Calculated properties

lone Al adatom at a step of Ag(100) whose edge runs along a close-packed row | PBEsol (remark: the same calculation in r2SCAN+rVV10 missed its lab check on metal adatoms) | adsorption energy at the step's foot, from the free atom (negative if bound): -3.816 eV
CCHCHCHC(ads) → CHCHCHC(ads) + C(ads) on the mixed Al/Cu-terminated θ-CuAl2(101) surface | optB88-vdW//rev-vdW-DF2 (remark: not checked against measurements; the surface itself rearranges) | reaction energy (each species adsorbed separately): 0.50 eV
gaseous Ta(OEt)2, name: diethoxotantalum | CCSD(T)//ωB97X-D3(BJ) (remark: not checked against measurements; a ground state's spin is unsure) | vertical ionization energy: 6.72 eV | adiabatic ionization energy: 6.55 eV | vertical electron affinity: 0.25 eV | adiabatic electron affinity: 0.37 eV | anion vertical detachment energy: 0.48 eV
C-type Y2O3, calcium dopant on an yttrium site next to a nitrogen dopant on an oxygen site, charge -1, spin 1/2, on the Y site with 6 O at a mean 2.28 Å, about C1 symmetry, nucleus: O with 4 Y at 2.26 to 2.31 Å, 3.0 Å from the atom with the most spin | HSE06 (remark: the sign means little, as η is near 1) | quadrupole coupling eQVzz/h of ¹⁷O: 0.57 MHz | field-gradient asymmetry η: 0.91
α-Al2O3, nitrogen dopant on an oxygen site next to an yttrium dopant on an aluminum site, charge 0, spin 1/2, about C1 symmetry, nucleus: O with 3 Al at 1.81 to 1.96 Å and 1 Y at 2.06 Å, 4.22 Å from the atom with the most spin | r2SCAN on HSE06 geometries | quadrupole coupling eQVzz/h of ¹⁷O: 2.94 MHz | net spin on the atom (in its Voronoi cell): 0.017 electrons
amorphous ternary oxide containing indium and gallium in a mole ratio of 2 to 1, O atom (neighbours Ga at 1.93 Å (which has 5 O), In at 2.11 Å (6 O), In at 2.18 Å (5 O); 1.87 Å from the defect) at an O vacancy (charge +2; the missing O was bonded to 3 In and 1 Ga; nearest metals Ga at 2.1 Å, In at 2.2 Å, In at 2.6 Å, In at 2.6 Å and Ga at 3.3 Å) | LAK with a full core hole on r2SCAN geometries (remark: such values missed their lab check; a learned potential made the glass) | shift of the onset of the O K-edge absorption (relative to the same atom without the defect): -0.22 eV | shift of the centroid of the O K-edge absorption (relative to the same atom without the defect): 0.00 eV
amorphous ternary oxide containing indium and gallium in a mole ratio of 1 to 2, O atom (bonded to 1 In and 2 Ga at 1.86 to 2.15 Å), defect-free, quenched sample 5 | HSE06 on r2SCAN geometries (remark: such values missed their lab check; a learned potential made the glass; the sign means little, as η is near 1) | quadrupole coupling C_Q of ¹⁷O: 5.12 MHz
am-Ga2O3, O atom (bonded to 3 Ga; 3.29 Å from the defect) at interstitial H (charge -1; as H on metal; nearest metals Ga at 1.6 Å, Ga at 1.8 Å, Ga at 3.3 Å, Ga at 3.3 Å and Ga at 3.4 Å) | r2SCAN (remark: such values missed their lab check; a learned potential made the glass; usually not the lowest form at this charge) | quadrupole coupling C_Q of ¹⁷O: 4.36 MHz | field-gradient asymmetry η: 0.44
freestanding rutile-type TiO2 (P42/mnm) nanosheet with (110) faces and a thickness of 6 cation layers, 2×1 cell, bare, doped with 2 Gd for Ti and 1 O vacancy per 38 Å² cell, dopants in the outermost cation layer | one-shot HSE06 on r2SCAN+rVV10 orbitals and geometries (remark: not checked against measurements; includes a lasting rearrangement of the host; one-shot gaps come out too wide in this compound; the k-mesh can miss a band edge; 4f levels left out) | electron affinity (face near the dopants): 3.92 eV | electron affinity (far face): 4.40 eV | computed band gap (counting any surface states): 3.87 eV
gaseous Mo(CH3O)2Cl2 | ωB97X-D3(BJ) | dipole moment: 3.21 D
the gas-phase silylation Co(acac)2 + SiH2Cl2 → Co(SiHCl2)(acac) + Hacac, Hacac: acetylacetone (enol), acac: acetylacetonate | PW6B95-D3(BJ)//ωB97X-D3(BJ) (remark: not checked against measurements) | reaction enthalpy at 298 K: 160.9 kJ/mol
TaN(001)/a-HfO2/TaN(001) stack with 4.8 extra O atoms per nm², Ta atom (bonded to 1 H at 1.75 Å and 5 N at 2.13 to 2.34 Å; bonded to the added H; 4.5 Å into the electrode from the electrode's other outer plane) at interstitial H (3.2 Å into the electrode from the electrode's outer plane) in a stack | LAK ΔSCF on r2SCAN geometries (remark: atoms' shifts narrowly missed their lab check; one small model of the interface; the stack has a lower, rebuilt form) | core-level Ta 4f binding-energy shift (relative to the same atom without the defect): -0.23 eV
gas-phase addition reaction Rh[MeC(NMe)2](CO)2 + H2O → RhH[MeC(NMe)2](OH)(CO)2, Me-amd: N,N'-dimethylacetamidinate | r2SCAN-D4//ωB97X-D3(BJ) (remark: the same calculation in ωB97M-V missed its lab check on activation energies) | activation enthalpy at 298 K (from separated reactants, singlet path): 144.7 kJ/mol
rutile GeO2, bromine diffusing interstitially, path: the lowest for long-range travel, charge -1 | r2SCAN (remark: a rival form or path lies close; not checked against measurements) | migration volume (positive if pressure raises the barrier): 0.8 Å³ | slope of the migration barrier with tensile biaxial strain in the (001) plane: -144 meV/% | slope of the migration barrier with tensile strain under uniaxial stress along [100] (minimum over orientations): -48 meV/% | slope of the migration barrier with tensile strain under uniaxial stress along [100] (maximum over orientations): -29 meV/%
amorphous ternary oxide containing indium and zinc in a mole ratio of 2 to 1, O atom (bonded to 2 In and 2 Zn at 2.01 to 2.25 Å), defect-free, quenched sample 5 | HSE06 on r2SCAN geometries (remark: such values missed their lab check; a learned potential made the glass) | quadrupole coupling C_Q of ¹⁷O: 1.46 MHz
reaction Ru(CH2CHCH2)2(cod)* → Ru(cyclo[CCH2CH2CHCHCH2CH2CH])(CH2CHCH2)2* + H* on Ru(0001) precovered with 7.5 O per nm², 1.59 nm² cell, cod: 1,5-cyclooctadiene | rev-vdW-DF2 (remark: the barrier may be too high, as the path starts above the reactants' lowest state) | C-H distance in the transition state (breaking bond): 1.76 Å | magnitude of the transition state's imaginary frequency (rigid slab): 828 cm-1 | net Bader charge on the adsorbate in the transition state: 0.11 e | zero-point correction to the forward barrier: -0.23 eV
Si/Sn co-doped tetragonal HfO2 (P42/nmc) with 6.25% Si and 6.25% Sn on the cation sites, stress-free, one quasi-random Hf28Si2Sn2O64 cell | r2SCAN+rVV10 (remark: this method missed its lab check; the polar phase is strongly distorted; the tetragonal cell is distorted, and is tetragonal only on average) | energy relative to the polar Pca21 phase: -34.7 meV per formula unit
4H-SiC, phosphorus dopant on a carbon site next to a scandium dopant on a silicon site, on the quasi-cubic site of C and the quasi-cubic site of Si, net spin 1 μB at charge +1 and 0 μB at charge 0 | DD-r2SCAN (remark: such values missed their lab check) | emission width at 0 K (electron capture at charge +1): 0.42 eV
rock-salt MgO, nitrogen dopant on an oxygen site next to the hydrogen interstitial, charge +1, spin 1/2, about Cs symmetry | PBEsol on HSE06 geometries | net spin on all the H atoms: 0.03 electrons | net spin on all the Mg atoms: 0.01 electrons | net spin on all the N atoms: 0.49 electrons | net spin on all the O atoms: 0.47 electrons
InGaZnO4 (P2/m), hafnium dopant on an indium site next to an oxygen interstitial, with its cations ordered, on the In site with 6 O neighbours at a mean 2.19 Å, net spin 1 μB at charge +2 and 0 μB at charge +1 | DD-r2SCAN (remark: such values missed their lab check) | vertical emission energy if radiative (electron capture at charge +2): 1.41 eV | vertical photoionization energy (hole release from charge +2): 2.67 eV
TiSi2 (Cmcm), C49 structure, axes a < c < b | r2SCAN | Bader charge of Ti (on the site beside 10 Si): 1.21 e | Bader charge of Si (on the site beside 4 Si and 4 Ti): -0.46 e | Bader charge of Si (on the site beside 2 Si and 6 Ti): -0.75 e
amorphous ternary oxide containing gallium and zinc in a mole ratio of 2 to 1, Ga atom (bonded to 4 O; 3.17 Å from the defect) at interstitial H (charge -1; as H on metal; nearest metals Ga at 1.6 Å, Ga at 2.5 Å, Ga at 2.9 Å, Ga at 3.0 Å and Ga at 3.2 Å) | HSE06 on r2SCAN geometries (remark: such values missed their lab check; a learned potential made the glass; usually not the lowest form at this charge) | quadrupole coupling C_Q of ⁷¹Ga: 18.8 MHz
c-BN, beryllium dopant on a boron site next to a carbon dopant on a nitrogen site, charge -1, spin 1/2, about C3v symmetry, nucleus: B with 1 C at 1.55 Å and 3 N at 1.57 to 1.59 Å, 1.55 Å from the atom with the most spin, mean of 3 alike | HSE06 | quadrupole coupling eQVzz/h of ¹¹B: -1.53 MHz | field-gradient asymmetry η: 0.18 | net spin on the atom (in its Voronoi cell): 0.006 electrons | net s spin on the atom (in its PAW sphere): -0.003 electrons | net p spin on the atom (in its PAW sphere): -0.007 electrons
amorphous Si3N4 with 4.3 × 10¹⁴ F/cm² and 4.3 × 10¹⁴ NH/cm², etch step (*N)2(*NH)SiF + HF(g) → (*N)(*NH)SiF2 + *NH (HF breaking the Si-N back bond (to *N)), at the Si that starts bonded to F at 1.59, N at 1.69, N at 1.80 and N at 1.84 Å, whose 1.80 Å bond breaks, 1.16 nm² cell | r2SCAN+rVV10 (remark: one patch of a glass that a learned potential made; one site of one small amorphous model; the surface is metastable, as it has a lower form) | Si-F distance at the transition state (a bond that the reaction forms): 2.04 Å | N-H distance at the transition state (a bond that the reaction forms): 1.23 Å | F-H distance at the transition state (a bond that the reaction breaks): 1.21 Å | Si-N distance at the transition state (a bond that the reaction breaks): 2.00 Å | lower bound on the transition state's imaginary frequency: 652 cm-1
amorphous ternary oxide containing gallium and zinc in a mole ratio of 1 to 5, 9 O atoms (those within 4 Å of the defect) at an O vacancy (charge 0; the missing O was bonded to 1 Ga and 2 Zn; nearest metals Ga at 1.5 Å, Zn at 1.5 Å, Zn at 2.2 Å, Zn at 3.2 Å and Zn at 3.6 Å) | r2SCAN (remark: not checked against measurements; a learned potential made the glass) | mean initial-state O 1s binding-energy shift (relative to the same atoms without the defect): 0.04 eV
zinc-blende InSb (F-43m), interstitial C, with the pure elements as reservoirs | HSE06 (remark: an unsure finite-size correction; a lower state may be missing; not checked against measurements) | formation energy with Fermi level in mid gap: 4.95 eV | most stable charge with Fermi level in mid gap: 1 e | formation energy with Fermi level at valence band top (charge +1): 4.77 eV | formation energy with Fermi level at valence band top (charge 0): 5.13 eV
In vacancy in the interface region of HfO2 on In-terminated InAs(001), 3.5 Å into the InAs from interface 2, the lower cation-terminated (001) face of InAs against HfO2, at a site bonded to 4 As, Fermi level at the VBM of InAs, against tetragonal In | r2SCAN (remark: one site in one model; a nearby site is lower; a lower state of another sort isn't counted; not checked against measurements) | formation energy (charge -3): 4.03 eV
cubic GaP, cadmium dopant on a gallium site next to a vacancy on the phosphorus sublattice, charge -2, atom: Ga with 3 P at 2.41 to 2.51 Å and 1 Cd at 2.74 Å, 2.1 Å from the defect | r2SCAN | Bader charge of Ga (ground state): 0.44 e | change in the Bader charge of Ga (from the perfect crystal): -0.36 e
fluorinated monoclinic HfO2(-111), with 18.3 F per nm², after adding 6.1 HF per nm², one impact of a neutral 25 eV Ar atom, incident along the normal, on a line that passes 1.12 Å from H 2.2 Å below the top and 0.58 Å from O 2.9 Å below the top, slab at 0 K, at the moment of the greatest force on the projectile | RPBE on r2SCAN geometries (remark: not checked against measurements; one trajectory, not a mean) | potential energy (relative to the slab at rest and the projectile far away): 8.67 eV
amorphous In-Ga-Zn-O (In:Ga:Zn = 5:1:6), O atom (bonded to 1 Ga and 2 Zn at 1.82 to 1.98 Å), defect-free, quenched sample 6 | r2SCAN (remark: such values missed their lab check; a learned potential made the glass) | quadrupole coupling C_Q of ¹⁷O: 3.99 MHz | field-gradient asymmetry η: 0.70
Si(100)-(2×1), with one H on each dimer atom, reaction Si-H* + Fe(iPr-amd)2 → Si-Fe(iPr-amd)* + HiPr-amd (ligand exchange on a hydrogen-ended surface; iPr-amd = N,N'-diisopropylacetamidinato), 1.18 nm² cell | rev-vdW-DF2//r2SCAN+rVV10 (remark: not checked against measurements) | overall barrier (largest rise from any state to a later one, desorption included): 1.41 eV
bulk diffusion of Ag in Rh | r2SCAN (remark: this method missed its lab check) | activation energy including any defect formation: 3.46 eV